Computed values

C4H4CoN2O6V2 [No. 15] was studied in r²SCAN+rVV10 shifted to the HSE06 gap, where its lowest photon energy with direct absorption coefficient α_dir ≥ 1 μm⁻¹ equals 3.07 eV, its computed onset–gap separation (E_onset − E_gap) equals 0.09 eV, its lowest photon energy with direct absorption coefficient α_dir ≥ 10 μm⁻¹ equals 3.35 eV, its linear absorption coefficient (direct transitions, 589 nm) equals 0.00 per μm and its ideal solar conversion efficiency of a 0.5 micron thick PV cell without phonon-assisted absorption equals 3.7 %. Ag5(BF4)F4 [No. 82] was studied in r²SCAN, where its me* in the ab plane equals 0.56 m₀ and its electron effective mass along [001] equals 0.47 m₀. Within r²SCAN, BaPtZn4 [Pmma] is found to have a free-carrier plasma frequency of 4.28 eV, an RMS Fermi velocity of 5.53 ×10⁵ m/s, a resistivity–mean free path product (ρλ) of 16.7 ×10⁻¹⁶ Ω m², a lowest free-carrier plasma energy of 2.65 eV, a Drude plasma energy (maximum over directions) of 5.30 eV and a ρλ along the most favorable axis of 11.5 ×10⁻¹⁶ Ω m². YRh6Ga5 [No. 65] was studied in r²SCAN, where its dNN(Rh–Ga) equals 2.56 Å and its dNN(Y–Rh) equals 2.75 Å. Within r²SCAN+rVV10, CsNp2Cl6 [No. 12] is found to have an electron effective mass me* along the a direction of 8.8 m₀. La2HfN2S2 [No. 139] was studied in r²SCAN, where its shear elastic modulus equals 71.6 GPa, its modulus of elasticity in tension equals 179 GPa, its Poisson's ratio ν equals 0.25, its density equals 6.86 g/cm3, its bulk modulus equals 115 GPa and its universal anisotropy index A^U equals 0.68. Within r²SCAN+rVV10, ZnCl2·3H2O [No. 2] is found to have an energy separation ΔE to the next valence band of 0.07 eV. Within r²SCAN+rVV10, BaGeS2 [No. 26] is found to have an energy separation ΔE to the next valence band of 0.00 eV.